[DFT-PBEsol] MnPtCu₂ (I4/mmm): bulk elastic modulus = 182 GPa
[DFT-r2SCAN] Heusler TaRu2Al (Fm-3m): bulk elastic modulus = 261 GPa
[PET-OMat-S+D3(BJ) (machine-learned potential)] Zn₅S₂Te₃ (Imm2): bulk elastic modulus = 57 GPa
[DFT-PBEsol] MgY₂Cd (P4mm): bulk elastic modulus = 46 GPa
[MACE-MPA-0 (machine-learned potential)] Cd₂GeS₄ (I4̄2m): bulk elastic modulus = 30 GPa
[PET-OMAD-S (machine-learned potential)] NaIrS₂ (P6₃/mmc): bulk elastic modulus = 76 GPa
[DFT-PBEsol] Ru2Ni4Al3Ge3 (I4/mmm): bulk elastic modulus = 184 GPa
[PET-OMAD-S (machine-learned potential)] HfTa₂NbC₄ (Pmmm): bulk elastic modulus = 280 GPa
[DFT-HSE06] ScTiN (P6̄m2): bulk elastic modulus = 140 GPa
[DFT-PBEsol] BaSiSe₃ (C2/m): bulk elastic modulus = 29 GPa
[DFT-PBEsol] BaPtGa (P6̄m2): bulk elastic modulus = 62 GPa
[HSEsol+SOC] Cs₂Li₄BiSb (Pmm2): bulk elastic modulus = 16 GPa
[DFT-PBEsol] Ba₂SnPbO₆ (C2/m): bulk elastic modulus = 128 GPa
[HSEsol] Ta₃As (Pm3̄n): bulk elastic modulus = 217 GPa
[DFT-HSE06] Cr₆S (P3̄1m): bulk elastic modulus = 238 GPa
[DFT-r2SCAN] Zr₂SnGeO₈ (Cmmm): bulk elastic modulus = 218 GPa